{"compound": "the reaction Ru(CH3)Cp(CO)2* → Ru(CH2)Cp(CO)2* + H* on Ru(0001) precovered with 7.5 CO per nm²", "system": "1.59 nm² cell", "method": "harmonic transition-state theory on r2SCAN+rVV10//rev-vdW-DF2", "remark": "the same calculation in rev-vdW-DF2 missed its lab check on clean surfaces' barriers; may be too fast, as any rise to the separated fragments isn't counted", "log10 of the forward rate constant in s⁻¹ (200 °C)": 9.8, "log10 of the forward rate constant in s⁻¹ (300 °C)": 10.3, "log10 of the forward rate constant in s⁻¹ (400 °C)": 10.6, "log10 of the reaction probability per collision from the gas (300 °C, if the layer doesn't block it)": 0.0}
{"compound": "cleavage of SiH2I2* into SiH2I* + I* on a NiSi2(111) slab terminated by Si and pre-covered by 1.7 PF3 per nm²", "system": "surface cell area 1.15 nm²", "method": "harmonic transition-state theory on RPBE//rev-vdW-DF2", "remark": "an adsorbed state may be short-lived; only an estimate, as no saddle converged; the reactant is unbound in this method, so this means little", "log10 of the forward rate constant in s⁻¹ (200 °C)": 9.3, "log10 of the forward rate constant in s⁻¹ (300 °C)": 9.9, "log10 of the forward rate constant in s⁻¹ (400 °C)": 10.3}